Simulation summary

Within GGA-PBEsol, rhombohedral Sc2InAl2N5 (scandium indium aluminum nitride) [R-3m, rhombohedral] (+1.5% biaxial strain parallel to (0001)) is found to have a volume of 10.6 A^3/atom.

Within GGA-PBE, hexagonal ordered Sn0.5Ge0.5 [P63mc, hexagonal] (+2.4% biaxial strain parallel to (11-20)) is found to have a volume of 31.0 A^3/atom.

Within PET-OMat-S (machine-learned potential), monoclinic GeSi2O6 [C2, monoclinic] is found to have a volume of 13.6 A^3/atom.

tetragonal Ba2TiTaO6 (barium titanium tantalum oxide) [P4/mmm, tetragonal] was studied in LDA, where its volume equals 12.8 A^3/atom.

Within CHGNet 0.3.0 (machine-learned potential), monoclinic ZrSi3O8 [C2/m, monoclinic] is found to have a volume of 9.2 A^3/atom.

Within r²SCAN, orthorhombic Sc2PCl [Fmmm, orthorhombic] (under 3 GPa) is found to have a volume of 19.4 A^3/atom.

trigonal ZrAlMo4N6 (zirconium aluminum molybdenum nitride) [P-3m1, trigonal] was studied in SevenNet-0 (machine-learned potential), where its volume equals 10.4 A^3/atom.

hexagonal Pd8Pb3Si (palladium lead silicide) [P-6m2, hexagonal] was studied in GGA-PBEsol, where its volume equals 16.8 A^3/atom.

Janus SnSSe [P3m1] was studied in rVV10, where its volume equals 25.3 A^3/atom.

Within PBE+U, cubic intermetallic Mg24LuEu4 [I-43m, cubic] is found to have a volume of 26.1 A^3/atom.

tetragonal intermetallic Ni3Ag3Sn2 [P4mm, tetragonal] (under 10 GPa) was studied in PET-OMat-S (machine-learned potential), where its volume equals 14.9 A^3/atom.

orthorhombic Mg4SSeTe2 [Aem2, orthorhombic] was studied in LDA, where its volume equals 28.2 A^3/atom.